First-principles data

Formula & Symmetry & Functional & Result \\
\hline
Ag₂CaMg₃ & P6₃/mmc, no. 194 & DFT (r2SCAN) & resistivity times mean free path along worst axis 15.1 ×10⁻¹⁶ Ω m² \\
AlCuO₆Te & P4₂nm, no. 102 & hybrid DFT (HSE06) & calculated band gap 2.20 eV \\
BaMgPd₂ & R-3m, no. 166 & DFT (r2SCAN) & states at the Fermi level 0.38 per eV per atom \\
Mg (magnesium metal) & R-3m, no. 166 & DFT (r2SCAN) & unscreened plasma energy of free electrons 7.62 eV; least unscreened plasma energy over polarisations 7.47 eV; lowest plasmon 10.85 eV; plasmonic quality −ε1/ε2 at 633 nm 4.3; sunlight absorbed by an opaque piece 9 %; daylight through a 10 nm film 25 % \\
NH4Sm(C2O4)(SO4)·H2O & P21/c & r2SCAN+rVV10 & electron density of states mass 4.2 m_e; effective density of conduction states at 300 K 2.2e+20 per cm³; distance to the next conduction band 0.00 eV; hole mass 19 m_e; hole density of states mass 16 m_e; effective density of valence states at 300 K 1.7e+21 per cm³ \\
CaF₈MnZn₂ & I-4, no. 82 & r2SCAN+U & quadrupole coupling size (Mn) 0.172 MHz; highest NQR line (Mn) 0.052 MHz \\
CoPW & P-62m, no. 189 & DFT (r2SCAN) & resistivity times mean free path along worst axis 19.9 ×10⁻¹⁶ Ω m² \\
AsBaBiPt₂ & P2₁/m, no. 11 & DFT (r2SCAN) & states at the Fermi level per eV per atom of its element (Ba 5d) 0.38; states at the Fermi level per eV per atom of its element (Pt 5d) 0.57; states at the Fermi level per eV per atom of its element (Bi 6s) 0.048; states at the Fermi level per eV per atom of its element (Bi 6p) 0.60; states at the Fermi level per eV per atom of its element (As 4s) 0.040; states at the Fermi level per eV per atom of its element (As 4p) 0.88 \\